With DD-RSH-CAM, we obtain for a carbon dopant on a sulfur site (C_S) in 1T-hafnium disulphide a C–S nearest-neighbour bond length for charge +2 of 1.85 angstrom, an off-center distance of the C dopant, charge state +2 of 2.14 angstrom, a C–S nearest-neighbour bond length for charge +1 of 1.81 angstrom, an off-center distance of the C dopant, charge state +1 of 1.49 angstrom, a C–S nearest-neighbour bond length for charge 0 of 1.89 angstrom and an off-center distance of the C dopant, charge state 0 of 1.38 angstrom. Calculations on C on Cd's site in wurtzite CdS in P63mc with r²SCAN+rVV10 yield a C–S nearest-neighbour bond length for charge +2 of 1.72 angstrom, an off-center distance of the C dopant, charge state +2 of 0.96 angstrom, a C–S nearest-neighbour bond length for charge +1 of 1.76 angstrom, an off-center distance of the C dopant, charge state +1 of 0.87 angstrom, a C–S nearest-neighbour bond length for charge 0 of 1.76 angstrom and an off-center distance of the C dopant, charge state 0 of 0.94 angstrom. With r²SCAN+rVV10, we obtain for a carbon interstitial defect (C_i) in tungstenite (tungsten disulphide) in P6_3/mmc (remark: this charge state isn't settled) a C–S nearest-neighbour bond length for charge 0 of 1.65 angstrom. With DD-RSH-CAM, we obtain for a carbon dopant on a molybdenum site (C_Mo) in rhombohedral molybdenum(IV) sulfide a C–S nearest-neighbour bond length for charge 0 of 1.83 angstrom, an off-center distance of the C dopant, charge state 0 of 0.90 angstrom, a C–S nearest-neighbour bond length for charge -2 of 1.82 angstrom and an off-center distance of the C dopant, charge state -2 of 0.81 angstrom.